First-principles data

* rutile MgF2 (P42/mnm), Nb on Mg's site: r²SCAN (remark: the spin is unsure) local moment on the Nb atom (charge 0, in its PAW sphere) 2.31 μB